Q: What does GGA-PBEsol give for copper indium gallium oxide (Cu₂InGaO₄) in P-3m1 (uniaxial [0001] strain of +1%)?
A: The unit-cell parameter a is 3.125 Å, the lattice constant c is 11.66 Å, the mass per unit volume is 6.325 g/cm^3, the mean nearest-neighbor separation is 1.909 Å, the shortest O–neighbor distance in the first coordination shell is 1.844 Å and the largest O–ligand distance in the first coordination shell is 2.048 Å.

Q: What does GGA-PBEsol give for sodium iron oxide (NaFeO₂) in C2/m?
A: The unit-cell parameter a is 5.337 Å, the lattice constant b is 2.945 Å, the lattice constant c is 5.589 Å, the mass per unit volume is 4.432 g/cm^3, the mean nearest-neighbor separation is 2.086 Å and the angle between the a and c axes of the conventional cell is 109.0 deg.
In experiments on NaFeO2 (phase not stated), the density is 4.05 g/cm³.